Computed values

the gas-phase dissociative ionization e⁻ + TaCl4(OMe) → TaCl3(OMe) + Cl⁺ + 2 e⁻ by ωB97M-V//ωB97X-D3(BJ) (remark: not checked against measurements) => thermochemical threshold Eth(0 K) 16.80 eV
the gas-phase dissociative electron attachment e⁻ + PH2(NEtMe) → PH(NEtMe)⁻ + H by B2GP-PLYP-D3(BJ)//ωB97X-D3(BJ) (remark: not checked against measurements) => thermochemical threshold Eth(0 K) 2.38 eV
gas-phase dissociative ionization e⁻ + AlMe(OMe)2 → Al(OMe)2 + CH3⁺ + 2 e⁻ by CCSD(T)//ωB97X-D3(BJ) (remark: not checked against measurements) => thermochemical threshold Eth(0 K) 13.41 eV
gas-phase dissociative electron attachment e⁻ + Ta(NtBu)F2 → Ta(NtBu)F + F⁻ by PBE0-D3(BJ)//ωB97X-D3(BJ) (remark: not checked against measurements) => thermochemical threshold Eth(0 K) 3.32 eV
Ni(OH)⁻ + O dissociation channel of electron attachment to an isolated NiO(OH) molecule by r2SCAN-D4//ωB97X-D3(BJ) (remark: not checked against measurements; a ground state's spin is unsure) => thermochemical threshold Eth(0 K) 3.23 eV
reaction RhOBr(g) + e⁻ → RhO(g) + Br⁻(g) by B2GP-PLYP-D3(BJ)//ωB97X-D3(BJ) (remark: not checked against measurements) => thermochemical threshold Eth(0 K) -0.40 eV
gas-phase dissociative electron attachment e⁻ + NbF4(NHMe) → NbF3(NHMe) + F⁻ by PBE0-D3(BJ)//ωB97X-D3(BJ) (remark: not checked against measurements) => thermochemical threshold Eth(0 K) 2.02 eV
the gas-phase dissociative electron attachment e⁻ + SnH(CF3) → Sn(CF3) + H⁻ by r2SCAN-D4//ωB97X-D3(BJ) (remark: not checked against measurements) => thermochemical threshold Eth(0 K) 1.85 eV
the gas-phase dissociative ionization e⁻ + AlCpMe2 → AlMe2 + Cp⁺ + 2 e⁻ by CCSD(T)//ωB97X-D3(BJ) (remark: not checked against measurements) => thermochemical threshold Eth(0 K) 11.82 eV
TaF⁻ + O dissociation channel of electron attachment to an isolated TaOF molecule by r2SCAN-D4//ωB97X-D3(BJ) (remark: not checked against measurements) => thermochemical threshold Eth(0 K) 7.50 eV
the gas-phase dissociative ionization e⁻ + W(CF3)Cl5 → W(CF3)Cl4 + Cl⁺ + 2 e⁻ by ωB97M-V//ωB97X-D3(BJ) (remark: not checked against measurements) => thermochemical threshold Eth(0 K) 15.00 eV
reaction In(OH)3(g) + e⁻ → In(OH)2⁺(g) + OH⁻(g) + e⁻ by r2SCAN-D4//ωB97X-D3(BJ) (remark: not checked against measurements) => thermochemical threshold Eth(0 K) 9.51 eV
reaction YCl3(CO)(g) + e⁻ → YCl3⁺(g) + CO(g) + 2e⁻ by r2SCAN-D4//ωB97X-D3(BJ) (remark: not checked against measurements) => thermochemical threshold Eth(0 K) 10.96 eV
gas-phase ion-pair formation e⁻ + Zr(NHMe)(OMe)3 → Zr(OMe)3⁺ + NHMe⁻ + e⁻ by B2GP-PLYP-D3(BJ)//ωB97X-D3(BJ) (remark: not checked against measurements) => thermochemical threshold Eth(0 K) 9.36 eV
ReO2(NH2)⁻ + O dissociation channel of electron attachment to an isolated ReO3(NH2) molecule by CCSD(T)//ωB97X-D3(BJ) (remark: not checked against measurements; a large triples correction) => thermochemical threshold Eth(0 K) 4.26 eV
the gas-phase ion-pair formation e⁻ + SbEtCl2 → SbEtCl⁺ + Cl⁻ + e⁻ by PBE0-D3(BJ)//ωB97X-D3(BJ) (remark: not checked against measurements) => thermochemical threshold Eth(0 K) 7.74 eV
gas-phase dissociative ionization e⁻ + SnF4(NCMe) → SnF4⁺ + MeCN + 2 e⁻, NCMe: acetonitrile by PBE0-D3(BJ)//ωB97X-D3(BJ) (remark: not checked against measurements) => thermochemical threshold Eth(0 K) 14.60 eV
electron-impact ion-pair formation from gas-phase TiF3(OH) giving TiF2(OH)⁺ and F⁻ by r2SCAN-D4//ωB97X-D3(BJ) (remark: not checked against measurements) => thermochemical threshold Eth(0 K) 11.06 eV
gas-phase DI channel e⁻ + TaH2F2 → 2e⁻ + TaH2F⁺ + F by CCSD(T)//ωB97X-D3(BJ) (remark: not checked against measurements) => thermochemical threshold Eth(0 K) 14.59 eV
gas-phase dissociative electron attachment e⁻ + BH2(tBu) → BH(tBu) + H⁻ by CCSD(T)//ωB97X-D3(BJ) (remark: not checked against measurements) => thermochemical threshold Eth(0 K) 3.73 eV
gas-phase DI channel e⁻ + TaCl2Br → 2e⁻ + TaClBr⁺ + Cl by CCSD(T)//ωB97X-D3(BJ) (remark: not checked against measurements; a ground state's spin is unsure) => thermochemical threshold Eth(0 K) 12.40 eV
the gas-phase dissociative electron attachment e⁻ + Nb(vinyl)Cl4 → Nb(vinyl)Cl3 + Cl⁻ by B2GP-PLYP-D3(BJ)//ωB97X-D3(BJ) (remark: not checked against measurements) => thermochemical threshold Eth(0 K) -0.29 eV
ZrOCl⁻ + Cl dissociation channel of electron attachment to an isolated ZrOCl2 molecule by B2GP-PLYP-D3(BJ)//ωB97X-D3(BJ) (remark: not checked against measurements) => thermochemical threshold Eth(0 K) 3.60 eV
the gas-phase dissociative electron attachment e⁻ + Pt(CO)2(NCMe) → Pt(CO)(NCMe)⁻ + CO, NCMe: acetonitrile by ωB97M-V//ωB97X-D3(BJ) (remark: not checked against measurements) => thermochemical threshold Eth(0 K) 0.24 eV
gas-phase dissociative ionization e⁻ + MoCpMe → MoMe + Cp⁺ + 2 e⁻ by PBE0-D3(BJ)//ωB97X-D3(BJ) (remark: not checked against measurements) => thermochemical threshold Eth(0 K) 11.39 eV
gas-phase dissociative electron attachment e⁻ + SiPhCl3 → SiCl3 + Ph⁻ by ωB97M-V//ωB97X-D3(BJ) (remark: not checked against measurements) => thermochemical threshold Eth(0 K) 3.33 eV
reaction ZnFCl(g) + e⁻ → ZnF(g) + Cl⁻(g) by CCSD(T)//ωB97X-D3(BJ) (remark: not checked against measurements) => thermochemical threshold Eth(0 K) 0.92 eV
gas-phase dissociative ionization e⁻ + 1,4-C6H4F2 → C6H3F2⁺ (SMILES Fc1[c]cc(F)cc1) + H + 2 e⁻, parent molecule: 1,4-difluorobenzene by CCSD(T)//ωB97X-D3(BJ) => thermochemical threshold Eth(0 K) 14.20 eV
gas-phase dissociative electron attachment e⁻ + RhCp(PF3) → RhCp + PF3⁻ by r2SCAN-D4//ωB97X-D3(BJ) (remark: not checked against measurements; a ground state's spin is unsure) => thermochemical threshold Eth(0 K) 2.34 eV
CoBr2⁻ + Cl dissociation channel of electron attachment to an isolated CoClBr2 molecule by ωB97M-V//ωB97X-D3(BJ) (remark: not checked against measurements) => thermochemical threshold Eth(0 K) -1.02 eV
gas-phase electron-impact dissociative ionization Mg(NH2)2 + e⁻ → NH2⁺ + Mg(NH2) + 2e⁻ by B2GP-PLYP-D3(BJ)//ωB97X-D3(BJ) (remark: not checked against measurements) => thermochemical threshold Eth(0 K) 14.63 eV
the gas-phase dissociative ionization e⁻ + Et2S2 → CH3CH2SSCH2 + CH3⁺ + 2 e⁻, parent molecule: diethyl disulfide by CCSD(T)//ωB97X-D3(BJ) (remark: not checked against measurements) => thermochemical threshold Eth(0 K) 13.37 eV